Computed values

P, germanium substitutional in a sheet, substitution level 1/32; WC; E_vac − E_VBM 5.53 eV
ordered CdS0.5Se0.5 (11-20) surface (P3m1, No. 156), 6.4 Å thick; HSE06@PBE; E_vac − E_VBM 6.55 eV
MgSiO3 (C2/m), (100) surface, 20.7 Å film; LDA; E_vac − E_VBM 6.78 eV
ordered In0.5Al0.375Ga0.125Se0.5Te0.5, freestanding sheet; PBE (remark: doubtful); E_vac − E_VBM 5.00 eV
HgZn3S4 (Cm), (010) surface, 3.9 Å film; LAK; E_vac − E_VBM 6.44 eV
In3GaP4 (Cm), (010) surface, 8.2 Å film; PBEsol; E_vac − E_VBM 5.27 eV
GaIn2As2Sb (0 1 0) surface (Cm, No. 8), 8.6 Å thick; r2SCAN; E_vac − E_VBM 4.98 eV
Na3In2CoO6 (C2/m), (010) surface, 14.1 Å film; r2SCAN; E_vac − E_VBM 4.08 eV
ferroelectric orthorhombic ZrO2 (1 0 0) surface, 7.9 Å thick; PBE; E_vac − E_VBM 7.45 eV
alpha-quartz SiO2 (P3121), (0001) surface, 7.3 Å film; PBEsol; E_vac − E_VBM 8.50 eV; vs experimental value: SiO2 (amorphous): ionisation energy = 9.4 eV
MgZn2Te3 (Imm2), (100) surface, 6.5 Å film; HSE06@PBE; E_vac − E_VBM 5.86 eV
ordered Cd0.5Zn0.5Se (11-20) surface (P3m1, No. 156), 12.4 Å thick; PBEsol+D3(BJ); E_vac − E_VBM 5.70 eV
MoW2S3Se3 (Cm, No. 8), freestanding sheet, 2 layers thick; PBE+D3(BJ) (remark: doubtful); E_vac − E_VBM 4.89 eV
GaIn2P3 (1 0 0) surface (I-4m2, No. 119), 8.1 Å thick; PBE; E_vac − E_VBM 5.11 eV
anti-CdCl2-type Cs2O (R-3m), (11-20) surface, 6.2 Å film; r2SCAN; E_vac − E_VBM 2.31 eV
Al2Ga2PN3 (1 1 0) surface (Fmm2, No. 42), 4.8 Å thick; HSE06@PBE; E_vac − E_VBM 5.28 eV